DFT results

LiBi$_{2}$SbO$_{6}$ in R3
functional: DFT-HSE06
volume: 13.6 A^3/atom